Simulation summary

We ran r²SCAN+rVV10 on ScGaO<sub>3</sub> (scandium gallium oxide) (space group C2/m, #12) and found that its net magnetization is 0.00 μ_B/atom.
We ran r²SCAN+rVV10 on RbAs<sub>3</sub>O<sub>6</sub> (space group P-1, #2) and found that its self-trapping energy E<sub>ST</sub> for electrons is 1.09 eV, its depth of the electron polaron state below the conduction band minimum is 3.09 eV and its self-trapping energy of a metal- or metalloid-centered electron polaron is 1.09 eV.
When the (11-20) surface of Ta3WN4 (space group P-6m2) is calculated with PBEsol, the workfunction is 4.72 eV.
When Pb<sub>4</sub>O<sub>3</sub>Br<sub>2</sub> (space group Pbam, #55) is calculated with HSE06+D3, the ΔH<sub>f</sub> is -1.03 eV atom⁻¹.